Task: estimate the r2SCAN meta-GGA result for a Zn atom (bonded to 4 O; 3.46 Å from the defect) at an O vacancy holding one H (charge +1; as H on metal; the missing O was bonded to 2 In and 2 Zn; nearest metals Zn at 1.8 Å, In at 2.0 Å, In at 2.5 Å, Zn at 2.7 Å and In at 3.5 Å) in a-InGaZnO (In:Ga:Zn = 2:1:3) (remark: such values missed their lab check; a learned potential made the glass).
Answer: C_Q(⁶⁷Zn) -15.4 MHz and η (EFG) 0.41

Q: What does LAK on r2SCAN geometries give for a Zn atom (bonded to 4 O; 3.40 Å from the defect) at interstitial H (charge -1; as H on metal; nearest metals In at 1.9 Å, Zn at 2.0 Å, In at 2.2 Å, In at 3.2 Å and In at 3.2 Å) in amorphous ternary oxide containing indium and zinc in a mole ratio of 1 to 2 (remark: such values missed their lab check; a learned potential made the glass; usually not the lowest form at this charge)?
A: The C_Q(⁶⁷Zn) is 5.0 MHz.

Task: estimate the r2SCAN meta-GGA result for a Zn atom (bonded to 4 O at 1.92 to 1.99 Å) in amorphous ternary oxide containing gallium and zinc in a mole ratio of 1 to 5 (pristine, quenched model 5) (remark: such values missed their lab check; a learned potential made the glass).
Answer: C_Q(⁶⁷Zn) 10.8 MHz and η (EFG) 0.40

Task: estimate the LAK on r2SCAN geometries result for a Zn atom (bonded to 4 O; 2.71 Å from the defect) at interstitial H (charge -1; as H on metal; nearest metals Zn at 1.7 Å, Zn at 1.8 Å, Zn at 2.2 Å, Zn at 2.7 Å and Zn at 2.7 Å) in amorphous ternary oxide containing indium and zinc in a mole ratio of 1 to 5 (remark: such values missed their lab check; a learned potential made the glass; usually not the lowest form at this charge).
Answer: C_Q(⁶⁷Zn) 21.8 MHz

Q: What does HSE06 on r2SCAN geometries give for a Zn atom (with a share of the trapped electrons; neighbours O at 1.95, 1.95 and 2.02 Å; nearest metal Ga at 2.51 Å; 1.42 Å from the defect) at an O vacancy (charge 0; the missing O was bonded to 1 Ga and 3 Zn; nearest metals Zn at 1.4 Å, Ga at 1.7 Å, Zn at 1.9 Å, Zn at 2.4 Å and Zn at 3.4 Å) in amorphous ternary oxide containing gallium and zinc in a mole ratio of 1 to 2 (remark: such values missed their lab check; a learned potential made the glass)?
A: The C_Q(⁶⁷Zn) is 17.5 MHz and the η (EFG) is 0.30.

Q: What does HSE06 on r2SCAN geometries give for a Zn atom (bonded to 4 O; 3.65 Å from the defect) at an O vacancy with one H 2.1 Å away (charge -1; as H on metal; the missing O was bonded to 1 Ga and 2 Zn; the metals nearest to the vacant site are Zn at 1.4 Å, Ga at 1.6 Å, Zn at 2.8 Å, Zn at 3.4 Å and Zn at 3.6 Å) in amorphous InGaZnO4 (remark: such values missed their lab check; a learned potential made the glass; metals trap two of the electrons, and in HSE06 such forms are almost never as stable as charge +1)?
A: The C_Q(⁶⁷Zn) is -35.9 MHz.

Q: What does LAK on r2SCAN geometries give for a Zn atom (bonded to 4 O; 2.40 Å from the defect) at interstitial H (charge -1; as H on metal; nearest metals Zn at 1.6 Å, Ga at 1.8 Å, Zn at 2.4 Å, Ga at 3.0 Å and Zn at 3.1 Å) in amorphous ternary oxide containing gallium and zinc in a mole ratio of 1 to 1 (remark: such values missed their lab check; a learned potential made the glass; usually not the lowest form at this charge)?
A: The C_Q(⁶⁷Zn) is 32.7 MHz.

Q: What does HSE06 on r2SCAN geometries give for a Zn atom (bonded to 4 O; 3.13 Å from the defect) at an O vacancy holding one H (charge +1; as H on metal; the missing O was bonded to 2 Ga and 1 Zn; nearest metals Ga at 1.8 Å, Ga at 1.8 Å, Zn at 2.6 Å, Zn at 3.2 Å and Ga at 3.4 Å) in a-InGaZnO (In:Ga:Zn = 1:3:6) (remark: such values missed their lab check; a learned potential made the glass)?
A: The C_Q(⁶⁷Zn) is -28.8 MHz.

Task: estimate the HSE06 on r2SCAN geometries result for a Zn atom (bonded to 4 O; 2.74 Å from the defect) at interstitial H (charge -1; as H on metal; nearest metals Zn at 1.6 Å, Zn at 2.4 Å, Zn at 2.4 Å, Zn at 2.7 Å and Zn at 3.2 Å) in amorphous ternary oxide containing indium and zinc in a mole ratio of 1 to 3 (remark: such values missed their lab check; a learned potential made the glass; usually not the lowest form at this charge; includes a lasting rearrangement of the glass).
Answer: C_Q(⁶⁷Zn) 21.9 MHz

Q: What does HSE06 on r2SCAN geometries give for a Zn atom (bonded to 4 O; 3.46 Å from the defect) at an O vacancy (charge 0; the missing O was bonded to 2 In and 1 Ga; nearest metals In at 1.6 Å, Ga at 1.7 Å, In at 2.2 Å, In at 3.1 Å and Zn at 3.5 Å) in a-InGaZnO (In:Ga:Zn = 3:1:1) (remark: such values missed their lab check; a learned potential made the glass)?
A: The C_Q(⁶⁷Zn) is 23.3 MHz.

Task: estimate the LAK on r2SCAN geometries result for a Zn atom (bonded to 5 O and 1 H; to 5 O without the defect; 1.78 Å from the defect) at interstitial H (charge -1; as H on metal; nearest metals Zn at 1.6 Å, Zn at 1.8 Å, Zn at 2.7 Å, Zn at 3.0 Å and Ga at 3.1 Å) in a-InGaZnO (In:Ga:Zn = 1:1:4) (remark: such values missed their lab check; a learned potential made the glass; usually not the lowest form at this charge).
Answer: C_Q(⁶⁷Zn) 21.8 MHz

Task: estimate the r2SCAN meta-GGA result for a Zn atom (bonded to 4 O at 1.95 to 2.11 Å) in amorphous ternary oxide containing gallium and zinc in a mole ratio of 2 to 1 (pristine, quenched model 5) (remark: such values missed their lab check; a learned potential made the glass).
Answer: C_Q(⁶⁷Zn) 24.9 MHz and η (EFG) 0.39